Calculated properties

Zr4AlC2 (Cmcm)
functional: DFT-r2SCAN
frequency of the lowest Γ-point optical mode: 80 cm⁻¹
maximum zone-center phonon frequency without the nonanalytic correction: 555 cm⁻¹

pyrophanite (MnTiO₃)
functional: r²SCAN+U
frequency of the lowest Γ-point optical mode: 164 cm⁻¹